Simulation summary

Ca₂Ag₃AuGe₂S₈ (space group P2) by BLYP (remark: doubtful: it includes the strain energy of another functional's geometry) => E_mix (ref. CaAg₂GeS₄ and CaAu₂GeS₄, both I222) 8.303 meV per atom
CaAgAuGeS₄ (space group C2) by PBEsol (remark: doubtful: the cell and its end members may not have kept one structure) => E_mix (ref. CaAg₂GeS₄ and CaAu₂GeS₄, both I222) 5.217 meV per atom